{"compound": "HfZrTiO6", "space_group": "P3m1, No. 156", "method": "MACE-MPA-0 (machine-learned potential)", "volume [Å³/atom]": 10.6}
{"compound": "bismuth triiodide", "system": "free-standing 2D crystal", "method": "DFT-HSE06", "electron affinity [eV]": 3.94}